Computed values

| Crystal | Symmetry | Method | Volume [Å³ per atom] |
|---|---|---|---|
| Ti₃Ga₅ | Pmmm | DFT-PBEsol | 15.3 |
| TaNb6WC4 | P3m1 | DFT-PBEsol | 13.6 |